First-principles data

Within r2SCAN+rVV10, Rb3Tl3HgCl8 (space group R-3m) is found to have a Rb 4p electron count per atom (filled states) of 6.0, a centroid of the occupied Rb 4p PDOS (E_VBM = 0) of -9.09 eV, a Tl 6s electron count per atom (filled states) of 1.9, a centroid of the occupied Tl 6s PDOS (E_VBM = 0) of -2.85 eV, a Tl 6p electron count per atom (filled states) of 0.7 and a Hg 5d electron count per atom (filled states) of 10.
C16H13NO3S (space group P-1) was studied in r2SCAN+rVV10, where its N 2p electron count per atom (filled states) equals 3.6, its centroid of the occupied N 2p PDOS (E_VBM = 0) equals -3.13 eV, its S 3p electron count per atom (filled states) equals 1.5 and its centroid of the occupied S 3p PDOS (E_VBM = 0) equals -7.28 eV.
Within r2SCAN meta-GGA, Tl2Cr2VSe6 (space group C2/m) is found to have a Tl 6s electron count per atom (filled states) of 1.8, a Tl 6s-band center vs. E_F (occupied states) of -5.05 eV, a Tl 6p electron count per atom (filled states) of 1.0, a Cr 3d electron count per atom (filled states) of 4.7, a Cr 3d-band center vs. E_F (occupied states) of -2.15 eV and a V 3d electron count per atom (filled states) of 3.6.
Within r2SCAN meta-GGA, K4PaTa3O12 (space group Im-3m) is found to have a Ta 5d electron count per atom (filled states) of 2.3, a centroid of the occupied Ta 5d PDOS (E_VBM = 0) of -3.43 eV, an O 2p electron count per atom (filled states) of 4.9 and a centroid of the occupied O 2p PDOS (E_VBM = 0) of -2.12 eV.
Within r2SCAN meta-GGA, La3Re2O9 (space group P-1) is found to have an O 2p electron count per atom (filled states) of 4.8 and a centroid of the occupied O 2p PDOS (E_VBM = 0) of -4.23 eV.
SrCrRuP2 (space group I-4m2) was studied in r2SCAN meta-GGA, where its Cr 3d electron count per atom (filled states) equals 5.2, its Cr 3d-band center vs. E_F (occupied states) equals -2.35 eV, its Ru 4d electron count per atom (filled states) equals 7.5, its Ru 4d-band center vs. E_F (occupied states) equals -3.01 eV, its P 3p electron count per atom (filled states) equals 3.9 and its P 3p-band center vs. E_F (occupied states) equals -4.17 eV.
Cr2TiTe4 (space group C2/m) was studied in r2SCAN+rVV10, where its Te 5p electron count per atom (filled states) equals 4.5 and its Te 5p-band center vs. E_F (occupied states) equals -3.35 eV.
Ta7Fe6B8 (space group P6/m) was studied in r2SCAN meta-GGA, where its Ta 5d electron count per atom (filled states) equals 4.0, its Ta 5d-band center vs. E_F (occupied states) equals -3.52 eV, its Fe 3d electron count per atom (filled states) equals 6.8, its Fe 3d-band center vs. E_F (occupied states) equals -2.35 eV, its B 2p electron count per atom (filled states) equals 2.6 and its B 2p-band center vs. E_F (occupied states) equals -4.80 eV.
Within r2SCAN meta-GGA, SrPdPt2Ge2 (space group P-3m1) is found to have a Ge 4p electron count per atom (filled states) of 3.0 and a Ge 4p-band center vs. E_F (occupied states) of -3.77 eV.
AlSbSe4 (space group C2/m) was studied in r2SCAN+rVV10, where its Al 3p electron count per atom (filled states) equals 1.8, its Sb 5s electron count per atom (filled states) equals 1.5, its Sb 5s-band center vs. E_F (occupied states) equals -9.77 eV, its Sb 5p electron count per atom (filled states) equals 2.6, its Se 4p electron count per atom (filled states) equals 4.4 and its Se 4p-band center vs. E_F (occupied states) equals -2.21 eV.
Within r2SCAN meta-GGA, HfRhGa4 (space group Cmcm) is found to have a Hf 5d electron count per atom (filled states) of 3.0, a Hf 5d-band center vs. E_F (occupied states) of -2.73 eV, a Rh 4d electron count per atom (filled states) of 8.4, a Rh 4d-band center vs. E_F (occupied states) of -3.24 eV, a Ga 4s electron count per atom (filled states) of 1.0 and a Ga 4s-band center vs. E_F (occupied states) of -7.01 eV.
Ag5MgSbO6 (space group P-31c) was studied in r2SCAN meta-GGA, where its Ag 4d electron count per atom (filled states) equals 9.8, its centroid of the occupied Ag 4d PDOS (E_VBM = 0) equals -3.29 eV, its Sb 5s electron count per atom (filled states) equals 0.7, its centroid of the occupied Sb 5s PDOS (E_VBM = 0) equals -8.85 eV, its Sb 5p electron count per atom (filled states) equals 1.1 and its centroid of the occupied Sb 5p PDOS (E_VBM = 0) equals -5.49 eV.